Computed values

- B19 VPt: r²SCAN+SOC density of states within about 0.2 eV of the Fermi level 0.941 states/eV per atom, mean Fermi velocity 3.231 10⁵ m/s